DFT results

r2SCAN meta-GGA run on Sc8CuC4 (No. 87) finished: unscreened plasma energy of free electrons = 1.77 eV, least unscreened plasma energy over polarisations = 0.93 eV, lowest plasmon = 12.32 eV, sunlight absorbed by an opaque piece = 56 %, daylight through a 10 nm film = 43 %, width of hyperbolic range = 0.00 eV
r2SCAN meta-GGA run on PdCu2Au6 (No. 12) finished: unscreened plasma energy of free electrons = 7.16 eV, least unscreened plasma energy over polarisations = 6.67 eV, plasmonic quality −ε1/ε2 at 633 nm = 0.75, sunlight absorbed by an opaque piece = 28 %, daylight through a 10 nm film = 36 %, width of hyperbolic range = 0.00 eV
r2SCAN meta-GGA run on Nb2MoB2 (No. 127) finished: unscreened plasma energy of free electrons = 3.56 eV, least unscreened plasma energy over polarisations = 3.24 eV, lowest plasmon = 22.81 eV, sunlight absorbed by an opaque piece = 42 %, daylight through a 10 nm film = 18 %, width of hyperbolic range = 0.00 eV
r2SCAN meta-GGA run on MnNi4Pt4 (No. 139) finished: unscreened plasma energy of free electrons = 5.49 eV, least unscreened plasma energy over polarisations = 5.43 eV, plasmonic quality −ε1/ε2 at 633 nm = 0.44, sunlight absorbed by an opaque piece = 32 %, daylight through a 10 nm film = 20 %, width of hyperbolic range = 0.00 eV
r2SCAN meta-GGA run on Ca2Pd4ZnGe3 (No. 115) finished: unscreened plasma energy of free electrons = 5.14 eV, least unscreened plasma energy over polarisations = 4.48 eV, lowest plasmon = 12.92 eV, plasmonic quality −ε1/ε2 at 633 nm = 0.95, sunlight absorbed by an opaque piece = 32 %, daylight through a 10 nm film = 39 %
r2SCAN meta-GGA run on Hf3Cu2Zn3 (No. 189) finished: unscreened plasma energy of free electrons = 3.68 eV, least unscreened plasma energy over polarisations = 2.50 eV, lowest plasmon = 15.15 eV, plasmonic quality −ε1/ε2 at 633 nm = 0.26, sunlight absorbed by an opaque piece = 41 %, daylight through a 10 nm film = 24 %
r2SCAN meta-GGA run on HfNiRhIr (No. 47) finished: unscreened plasma energy of free electrons = 5.09 eV, least unscreened plasma energy over polarisations = 4.54 eV, lowest plasmon = 23.10 eV, sunlight absorbed by an opaque piece = 41 %, daylight through a 10 nm film = 20 %, width of hyperbolic range = 0.00 eV
r2SCAN meta-GGA run on LaRu2SnP (No. 129) finished: unscreened plasma energy of free electrons = 3.73 eV, least unscreened plasma energy over polarisations = 2.68 eV, lowest plasmon = 16.05 eV, plasmonic quality −ε1/ε2 at 633 nm = 0.05, sunlight absorbed by an opaque piece = 45 %, daylight through a 10 nm film = 26 %